Simulation summary

r²SCAN predicts that Au₇In₂Ga₂ (space group C2/m) has a density of states at the Fermi level of 0.25 per eV per atom.

r²SCAN predicts that Ti₅Fe₄Au (space group P4/mmm) has a density of states at the Fermi level of 0.67 per eV per atom.